First-principles data

[PBEsol ΔSCF on r2SCAN+rVV10 geometries] amorphous InGaZnO4 bearing 6.9 OH groups per square nanometer, O atom (bonded to C, and to Ga of the surface) of intact adsorbed HCOOH, θ = 0.86 nm⁻² (remark: its lab check passed, but had no case like this; one small patch, and a learned potential made the glass; the surface is metastable, as it has a lower form): O 1s core-electron binding energy (CEBE) from the adsorbate-free substrate's vacuum level on a scale anchored to one measured line = 537.25 eV, O 1s CLS relative to the substrate component = 2.60 eV